DFT results

Task: estimate the GGA-PBEsol result for the point defect Sb(Te) in orthorhombic PtPdSTe (Pmm2) (25% Sb).
Answer: lattice constant a 3.685 Å, lattice constant b 3.737 Å, lattice constant c 6.412 Å, mean distance from the doped site to its 4 nearest neighbours 2.550 Å and change in volume per atom 0.007 %

Task: estimate the GGA-PBE result for the point defect As(N) (site 4 of 4) in rhombohedral ZrHf4CN4 (R3m) (6.25% As).
Answer: lattice constant a 3.269 Å, lattice constant c 40.00 Å, mean distance from the doped site to its 6 nearest neighbours 2.497 Å and change in volume per atom 3.314 %

Q: What does GGA-PBEsol give for orthorhombic ZnMg3O4 (Cmmm)?
A: The lattice constant a is 5.971 Å, the lattice constant b is 8.451 Å, the lattice constant c is 2.992 Å, the density is 4.450 g/cm³, the mean distance to the nearest neighbour is 2.101 Å and the mean distance from O to its 6 nearest neighbours is 2.113 Å.

Task: estimate the GGA-PBEsol result for the point defect Bi(Ge) in orthorhombic Ga2MgGeN4 (Pmm2) (under +2% of biaxial strain in the (001) plane (on the ordered crystal's own axes), 1 in 4).
Answer: lattice constant a 3.248 Å, lattice constant b 6.614 Å, lattice constant c 4.523 Å, mean distance from the doped site to its 4 nearest neighbours 2.204 Å and change in volume per atom 2.836 %

Task: estimate the GGA-PBE result for monoclinic Ca2SrF6 (C2/m).
Answer: lattice constant a 6.909 Å, lattice constant b 11.92 Å, lattice constant c 3.989 Å, density 3.488 g/cm³, mean distance to the nearest neighbour 2.407 Å and mean distance from Sr to its 8 nearest neighbours 2.497 Å

Q: What does GGA-PBE give for a vanadium substitutional on molybdenum in tetragonal MoWO6 (P4mm) (1 in 4)?
A: The lattice constant a is 5.288 Å, the lattice constant c is 4.106 Å, the mean distance from the doped site to its 5 nearest neighbours is 1.826 Å and the change in volume per atom is -0.389 %.

Q: What does GGA-PBE give for ZrTiS4 (P21/m)?
A: The lattice constant a is 6.472 Å, the lattice constant b is 3.730 Å, the lattice constant c is 10.02 Å, the density is 3.857 g/cm³, the mean distance to the nearest neighbour is 2.492 Å and the β of the conventional cell is 107.9 °.

Task: estimate the GGA-PBEsol result for the point defect Se(P) in tetragonal Mn2BaP2 (I4/mmm) (1 in 10).
Answer: lattice constant a 3.753 Å, lattice constant c 12.67 Å, mean distance from the doped site to its 4 nearest neighbours 2.343 Å and change in volume per atom 0.663 %

Task: estimate the GGA-PBEsol result for rhombohedral Zn3HgMgS5 (R3m).
Answer: lattice constant a 3.885 Å, lattice constant c 48.11 Å, density 4.605 g/cm³, mean distance to the nearest neighbour 2.350 Å and shortest distance between two atoms 2.305 Å

Task: estimate the GGA-PBEsol result for orthorhombic TiZrHf2N4 (Pmmm).
Answer: lattice constant a 3.141 Å, lattice constant b 4.456 Å and lattice constant c 6.285 Å

Task: estimate the r2SCAN meta-GGA result for Br substituting for Te (site 4 of 5) in Cd5ZnSeTe5 (P3m1) (1 in 15).
Answer: lattice constant a 4.543 Å, lattice constant c 22.31 Å, mean distance from the doped site to its 4 nearest neighbours 2.903 Å and change in volume per atom 0.519 %

Q: What does GGA-PBEsol give for monoclinic Ti3HfSi4 (Pm)?
A: The lattice constant a is 5.035 Å, the lattice constant b is 3.655 Å and the lattice constant c is 6.562 Å.

Task: estimate the GGA-PBEsol result for the point defect Ga(Si) in trigonal SnGeSi (P-3m1) (1 in 8).
Answer: lattice constant a 4.145 Å, lattice constant c 10.28 Å, mean distance from the doped site to its 4 nearest neighbours 2.476 Å and change in volume per atom 0.275 %

Q: What does GGA-PBEsol give for the point defect Sn(Ge) (4-fold site) in monoclinic HfBaGe2Cl (Cc) (25% Sn) (remark: doubtful)?
A: The lattice constant a is 16.29 Å.

Task: estimate the GGA-PBE result for orthorhombic CSiO4 (C2221).
Answer: lattice constant a 6.342 Å, lattice constant b 6.337 Å, lattice constant c 6.306 Å, density 2.728 g/cm³, mean distance to the nearest neighbour 1.431 Å and mean distance from C to its 4 nearest neighbours 1.391 Å

Q: What does GGA-PBE give for InAl2PAs2 (Cm)?
A: The lattice constant a is 7.109 Å, the lattice constant b is 12.26 Å and the lattice constant c is 4.106 Å.